DFT results

## Y6NiBr10 [P-1], Te dopant on a Br site (TeBr) (site 4 of 5), 1 out of 20
r²SCAN results
substitution energy: 1.64 eV

## Pd2In3 [P-3m1], Y dopant on a Pd site (YPd), 1 out of 18
PBEsol results
substitution energy: 1.84 eV

## LaRh2CoB [P2/m], Fe substituting for Co, 1 in 6
optB88-vdW results
remark: doubtful: it includes the strain energy of another functional's geometry
substitution energy: 0.42 eV

## SnGe [R3m], Ga substituting for Sn (site 1 of 4), 1 in 16
r²SCAN results
substitution energy: -0.02 eV